Calculated properties

Ni2TlSe2 (nickel thallium selenide) [I4/mmm], neutral Se-on-Ni antisite (Se_Ni), 25-atom supercell, elemental reference states by r2SCAN → defect formation energy 1.41 eV
Ca3Bi2Sb (calcium bismuth antimonide) [P-31m], neutral native Sb interstitial (Sb_i), 36-atom supercell, elemental reference states by LDA (remark: doubtful: it includes the strain energy of another functional's geometry) → defect formation energy 0.42 eV
LaMn7O12 [Im-3], neutral Mn vacancy (4-fold site), 40-atom cell, from the pure elements by HSE06 (remark: doubtful: it includes the strain energy of another functional's geometry) → defect formation energy 5.07 eV
Sr2RuGa [R3m], neutral Ga-on-Ru antisite, 28-atom cell, from the pure elements by HSE06 (remark: doubtful: it includes the strain energy of another functional's geometry) → defect formation energy -0.69 eV